DFT results

Within rev-vdW-DF2, an ordered monolayer of the alcohol C18H38O (R-OH → RO* + ½ H2, R = octadecyl) on pristine (111) facet of Cu (2-molecule cell, 5.21 molecules/nm²) (remark: this kind of calculation missed its lab check; such tilts were far too large) is found to have a mean tilt of the tails from the surface normal of 31 degrees.
An ordered monolayer of the phosphonic acid C12H11O3P (R-PO(OH)2 → RPO3H* + H*, R = biphenyl-4-yl, H* on a surface anion) on bare anatase TiO2(101) (3.45 molecules per nm², 2 per cell) was studied in rev-vdW-DF2 (remark: this kind of calculation missed its lab check; such tilts were far too large), where its mean tilt of the tails from the surface normal equals 37 degrees.